First-principles data

ZnSe (F-43m) with Ga on 3.12% of the Zn sites (6.9×10²⁰ cm⁻³), periodic array of neutral dopants, at the undoped r2SCAN lattice, no spin-orbit coupling by TASK on r2SCAN geometries (remark: not checked against measurements; its carriers are neither clearly free nor bound) → mag. moment/dopant 1 μ_B, Ga magnetic moment 0.36 μ_B, mag. moment on the atoms bonded to Ga 0.31 μ_B
vanadium-doped SnO2 (space group P42/mnm) with 4.17% of the tin substituted (1.1×10²¹ dopant atoms/cm³), neutral dopants in a periodic supercell, undoped r2SCAN lattice parameters, without SOC by HSE06 on r2SCAN geometries (remark: not checked against measurements) → mag. moment/dopant 1 μ_B, V magnetic moment 1.01 μ_B, mag. moment on the atoms bonded to V -0.10 μ_B
β-Ga2O3 (C2/m) with Re on 8.33% of the Ga sites (3.2×10²¹ cm⁻³), periodic array of neutral dopants, site beside 6 O, at the undoped r2SCAN lattice, no spin-orbit coupling by TASK on r2SCAN geometries (remark: not checked against measurements) → mag. moment/dopant 2.02 μ_B, Re magnetic moment 1.75 μ_B, mag. moment on the atoms bonded to Re 0.05 μ_B
Zn2SnO4 (P4122) with Ta on 12.5% of the Zn sites (3.1×10²¹ cm⁻³), periodic array of neutral dopants, site beside 6 O, at the undoped r2SCAN lattice, site symmetry 1, no spin-orbit coupling by LAK on r2SCAN geometries (remark: not checked against measurements; its carriers are neither clearly free nor bound) → mag. moment/dopant 0.98 μ_B, Ta magnetic moment 0.67 μ_B, mag. moment on the atoms bonded to Ta 0.05 μ_B
GaN (space group P6_3mc) doped with 6.1×10²⁰ cm⁻³ of Sn replacing 1.39% of the N atoms, neutral dopants in a periodic supercell, undoped r2SCAN lattice parameters, without SOC by LAK on r2SCAN geometries (remark: not checked against measurements) → mag. moment/dopant 1 μ_B, Sn magnetic moment 0.33 μ_B, mag. moment on the atoms bonded to Sn 0.15 μ_B
4H-SiC (space group P6₃mc) in which Be replaces 2.78% of the Si atoms (1.3×10²¹ cm⁻³), periodic supercell, dopant charge state q = 0, h site next to 4 C, undoped r2SCAN cell parameters, site point group 3m, SOC not included by LAK on r2SCAN geometries (remark: not checked against measurements; another form is close in energy, and other methods may prefer it) → mag. moment/dopant 0.44 μ_B, Be magnetic moment 0.03 μ_B, mag. moment on the atoms bonded to Be 0.18 μ_B
2H-WSe2 (P63/mmc) with Fe on 4.17% of the W sites (6.7×10²⁰ cm⁻³), bulk layered crystal, periodic array of neutral dopants, at the undoped r2SCAN+rVV10 lattice, site symmetry -6m2, no spin-orbit coupling by LAK on r2SCAN+rVV10 geometries (remark: not checked against measurements; another form is close in energy, and other methods may prefer it) → mag. moment/dopant 2 μ_B, Fe magnetic moment 3.38 μ_B, mag. moment on the atoms bonded to Fe 0.48 μ_B
C-doped cubic BN (F-43m) with 1.56% of the B sites substituted (1.3×10²¹ cm⁻³), periodically repeated neutral impurity with 3m point symmetry, at the pure host's r2SCAN lattice constants, SOC not included by HSE06 on r2SCAN geometries (remark: not checked against measurements) → mag. moment/dopant 1 μ_B, C magnetic moment 0.43 μ_B, mag. moment on the atoms bonded to C 0.13 μ_B